| Formula | Space group | Case | Functional | Remark | Result |
|---|---|---|---|---|---|
| In-Zn-O in the amorphous phase (In:Zn at. ratio 1:1) | - | O atom (neighbours Zn at 2.06 Å (which has 4 O), Zn at 2.07 Å (5 O), In at 2.07 Å (5 O), In at 2.19 Å (5 O); 2.52 Å from the defect) at an O vacancy (charge +2; the missing O was bonded to 3 In and 1 Zn; nearest metals Zn at 2.1 Å, In at 2.4 Å, In at 2.6 Å, In at 2.7 Å and Zn at 2.8 Å) | r2SCAN with a full core hole | such values missed their lab check; a learned potential made the glass | change in oxygen K-edge X-ray absorption onset energy from that of the same atom without the defect -0.38 eV; centre-of-gravity shift of the O K-edge absorption spectrum with respect to the same atom in the defect-free cell -0.12 eV |
| CH3NH on the Si-terminated (111) surface of CoSi2 | - | - | rev-vdW-DF2 | - | nearest surface Si distance from adsorbate N 1.80 Å; nearest surface Co distance from adsorbate N 2.09 Å; C–H bond distance in the adsorbate 1.10 Å; C–N bond distance in the adsorbate 1.47 Å; N–H bond distance in the adsorbate 1.03 Å |
| polar orthorhombic (Pca21) HfO2 with Ca on 3.12% of the cation sites and compensating vacancies on 1.56% of the O sites | - | (111) film at +3% biaxial strain, one quasi-random Hf31CaO63 cell, lowest unconstrained path found for polarization reversal in 32 formula units | r2SCAN+rVV10 | not checked against measurements | ΔE_sw (switching barrier) 18.5 meV per formula unit |
| dissociation of adsorbed CH2N into adsorbed HCN and H on Ir(111) | - | - | harmonic transition-state theory on optB88-vdW//rev-vdW-DF2 | the same calculation in rev-vdW-DF2 missed its lab check on barriers; the saddle is mainly another motion than the bond's breaking | log10(k_1/s⁻¹), forward step, T = 200 °C 2.7; log10(k_1/s⁻¹), forward step, T = 300 °C 4.5; log10(k_1/s⁻¹), forward step, T = 400 °C 5.8; log10(k_rev/s⁻¹) at 300 °C, per site at unit coverages 5.5 |
| α-quartz silicon dioxide | - | germanium dopant on a silicon site (Ge_Si), charge -1, spin 1/2, about C1 symmetry, nucleus: O with 1 Si at 1.59 Å and 1 Ge at 1.88 Å, 1.88 Å from the atom with the most spin, mean of 2 alike | r2SCAN on HSE06 geometries | a lower, rearranged state exists | Voronoi spin population of the atom 0.194 electrons |
| aluminium nitride | - | germanium dopant on a nitrogen site (Ge_N), net charge +1, S = 1 spin state, roughly Cs-symmetric | PBEsol on HSE06 geometries | - | total aluminum spin population 0.47 electrons; total germanium spin population 0.86 electrons; total nitrogen spin population 0.67 electrons |
| Sb substituting for one Ta atom at a depth of 4.2 Å in Si-terminated TaSi2(10-12) | - | - | RPBE on rescaled rev-vdW-DF2 geometries | the same calculation in rev-vdW-DF2 missed its lab check on pure metals; metastable, as a structure with a displaced host atom lies lower | substitution energy of Sb for Ta (Sb referenced to gas-phase SbH3 minus 3/2 H2, Ta to solid Ta) 4.15 eV |
| gas-phase protolysis Rh(acac)(cod) + N2H4 → Rh(NH2NH)(cod) + Hacac | - | Hacac: acetylacetone (enol), acac: acetylacetonate, cod: 1,5-cyclooctadiene | transition-state theory with Eckart tunneling on ωB97M-V//ωB97X-D3(BJ) | this method missed its lab check on rates | log10 k at 100 °C (high-pressure limit, k in cm³ molecule⁻¹ s⁻¹) -24.7; log10 k at 200 °C (high-pressure limit, k in cm³ molecule⁻¹ s⁻¹) -22.6; log10 k at 300 °C (high-pressure limit, k in cm³ molecule⁻¹ s⁻¹) -21.2; log10 k at 400 °C (high-pressure limit, k in cm³ molecule⁻¹ s⁻¹) -20.2 |
| homogeneous gas reaction in which NiCl2 and BH3 swap ligands to yield NiHCl and BH2Cl | - | - | PBE0-D3(BJ)//ωB97X-D3(BJ) | not checked against measurements | molar reaction enthalpy Δ_rH at T = 298 K 42.7 kJ mol⁻¹ |
| a-HfO2 between two TiN(001) contacts (5.2 extra O/nm²) | - | Ti atom (bonded to 2 O at 1.74 to 1.86 Å and 2 N at 1.96 to 2.00 Å; 1.6 Å from the defect's centre; 1.0 Å outside the electrode's outer plane) at a Ti vacancy (in the electrode's outer plane) in a stack | PBEsol ΔSCF on r2SCAN geometries | atoms' shifts narrowly missed their lab check; one small model of the interface; the stack has a lower, rebuilt form; atoms move off their sites | ΔBE (Ti 2p, same atom, with defect minus without) 0.11 eV; initial-state Ti 2p binding energy shift relative to the same atom in the defect-free structure -0.55 eV; final-state contribution to the Ti 2p core-level shift relative to the same atom without the defect 0.66 eV |
| amorphous InGaZnO4 of low density (4.75 g/cm³) | - | O atom (bonded to 1 In, 1 Ga and 1 Zn; to 1 In, 1 Ga and 2 Zn without the defect; 1.73 Å from the defect) at interstitial H (charge -1; as a hydroxyl; nearest metals Zn at 2.4 Å, Zn at 2.4 Å, Zn at 2.5 Å, Zn at 2.5 Å and Ga at 2.6 Å) | r²SCAN | such values missed their lab check; a learned potential made the glass; it may ionize in a larger cell; metals trap two of the electrons, and in HSE06 such forms are almost never as stable as charge +1 | C_Q(¹⁷O) -3.51 MHz; quadrupolar asymmetry parameter η_Q 0.45 |
| Hf2Si2O5N2 with an amorphous structure | - | reaction Hf-N + H2O → Hf-OH + H-N of one molecule with one Hf-N bond, at one 2.08 Å bond picked for a low transition state and for a low product, with the attacked Hf bonded to 3 N and 2 O, and the leaving N to 1 Si and 2 Hf at angles of 97° and 117° to the bond | r2SCAN+rVV10 | this method missed its lab check on reaction energies; a learned potential made the glass; other bonds change too; the search is unsure in glasses with a metal; the attacked bond doesn't fully break | G(products) − G(reactants) at 25 °C with each gas at 1 bar -1.20 eV; G(products) − G(reactants) at 400 °C with each gas at 1 bar -0.54 eV; G(products) − G(reactants) at 900 °C with each gas at 1 bar 0.29 eV |
| antipolar orthorhombic (Pbca) ZrO2 | - | clamped to the polar phase's (111) plane at -2% biaxial strain, in its own lowest orientation | r²SCAN | not checked against measurements | smallest of the three pseudocubic lattice parameters 5.016 Å; middle pseudocubic lattice parameter 5.063 Å; longest pseudocubic lattice constant 5.234 Å |
| zinc-blende carborundum | - | boron dopant on a silicon site (B_Si), minimum-energy configuration at every charge state | HSE06 | not checked against measurements | change in defect formation energy at -1.5% volumetric strain under hydrostatic deformation, charge state 0 -96 meV; change in defect formation energy at +1.5% volumetric strain under hydrostatic deformation, charge state 0 86 meV; E_f(ε) − E_f(0) for charge state q = 0, biaxial strain ε = -2% in the (001) plane, most favorable orientation -200 meV; E_f(ε) − E_f(0) for charge state q = 0, biaxial strain ε = +2% in the (001) plane, most favorable orientation 131 meV; ΔE_form (-1% strain, uniaxial stress ∥ [110], q = 0, most stable orientation) -63 meV; ΔE_form (+1% strain, uniaxial stress ∥ [110], q = 0, most stable orientation) 14 meV |
| dissociation of adsorbed CH3C(CH2)CH3 into adsorbed CH3C(CH2)CH2 and H on Mo(321) | - | - | rev-vdW-DF2 | this method missed its lab check | E_a from the adsorbed reactant 0.26 eV; E_TS − E(gas-phase reactant) -1.42 eV |
| Al(CH3CH(CH2)CH3)2(EtCp) adsorbed on Al/Co-terminated CoAl(110) | - | - | RPBE//rev-vdW-DF2 | the same calculation in rev-vdW-DF2 missed its lab check; the program warned about an electronic state | E_ads (negative if bound) -0.32 eV; formation energy w.r.t. Al(s) + CH4(g) + H2(g) 14.16 eV |
| Al–I bond cleavage in Al(CH3CH(CH2)CH3)I2* yielding Al(CH3CH(CH2)CH3)I* and I* on the Al/Sc termination of Al3Sc(111) | - | - | harmonic transition-state theory on RPBE//rev-vdW-DF2 | - | log10(k_1/s⁻¹), forward step, T = 200 °C 11.1; log10(k_1/s⁻¹), forward step, T = 300 °C 11.3; log10(k_1/s⁻¹), forward step, T = 400 °C 11.5; log10(k_rev/s⁻¹) at 300 °C, per site at unit coverages 9.2; log10 of the probability of reaction per surface impingement from the gas at 300 °C 0.0 |
| Si(111):H (1 H per top Si) | - | etch step (*Si)SiHF2 + H2O(g) → *SiH + SiHF2(OH)(g) (H2O breaking the last Si-Si back bond), 1.15 nm² surface cell | r2SCAN+rVV10 | this method missed its lab check on barriers | forward barrier from the adsorbed state 1.23 eV; E(TS) − E(separated reactants) 1.00 eV; reverse activation energy relative to the adsorbed products 2.18 eV; max(E_later − E_earlier) over all pairs of states on the reaction pathway, desorption included 1.23 eV |
| ZnO(0001) (wurtzite, hydroxylated, 5.6 bridging OH/nm²) | - | surface O atom (bonded to H and Zn, and to Ga of the adsorbate; 0.7 Å above the adsorbate-free surface's top heavy atom; one of 2 alike) beside reacted GaMe3 (split into C2H6Ga (on O) and CH3 (on Zn)), surface concentration Γ = 0.92 nm⁻² | PBEsol ΔSCF on r2SCAN+rVV10 geometries | its lab check passed, but had no case like this; the slab has an unscreened polarization field; the slab's own field lowers the top's lines by roughly 0.2 eV against the substrate's; other products may be lower | O 1s core-level binding energy (CLBE, from the surface's pre-adsorption vacuum level, aligned to one measured peak) 534.87 eV; O 1s BE shift from the substrate signal 1.35 eV |
| surface-fluorinated monoclinic ZrO2(-111) (F coverage: 18.0 atoms/nm²) | - | reaction Zr(C2H5)4* → Zr vacancy + Zr(C2H5)4(g) at a top Zr atom (originally bonded to already come out onto the surface, 6.4 Å from its site, and has 6 F), reconstructed surface, 1.33 nm² cell | r2SCAN+rVV10 | not checked against measurements; includes a rearrangement of the surface; the surface has many rebuilt forms, and lower ones may exist; the surface is metastable, as it has a lower form | desorption energy of the volatile etch product 2.02 eV |
| SiBrCH3* decomposition to SiCH3* + Br* on the Si termination of C49-TiSi2(021) in the a < c < b cell setting | - | - | rev-vdW-DF2 | the saddle is mainly another motion than the bond's breaking | length of the breaking Si-Br bond in the transition state 2.36 Å; TS imaginary mode frequency with a frozen slab (absolute value) 11 cm-1; net charge on the adsorbate at the saddle point (Bader partitioning) -0.20 e; change in forward activation energy on including zero-point energy -0.01 eV |
| zirconium | P6_3/mmc, no. 194 | diffusion of interstitial silicon | RPBE on r2SCAN geometries | the same calculation in r2SCAN missed its lab check | height of the highest saddle point above the substitutional configuration of the diffusing atom 1.74 eV |
| wurtzite AlN with Ca on 16.7% of the cation sites and Hf on 16.7% of the cation sites | - | (0001) film at +3% biaxial strain, one quasi-random Al32Ca8Hf8N48 cell | r2SCAN+rVV10 | this method missed its lab check | high-frequency dielectric constant perpendicular to the c axis 5.00; ε_zz^∞ (z ∥ c) 5.20 |
| Pd5AgP | P4/mmm, no. 123 | - | RPBE | - | length of lattice vector a 3.9978 Å; lattice constant c 7.0477 Å |